DFT results

## reaction cyclo[C(CF3)CHC(CF3)OSiHO]* → SiHOC(CF3)(CHC(CF3)(O))* on Ir(111)
optB88-vdW//rev-vdW-DF2 results
remark: not checked against measurements
reaction energy with each species adsorbed separately: 0.57 eV

## CH2C(C)CH–H bond-breaking step CH2C(C)CH2* → CH2C(C)CH* + H* on Al-terminated D023-ZrAl3(110)
rev-vdW-DF2 results
remark: not checked against measurements
reaction energy with each species adsorbed separately: 0.10 eV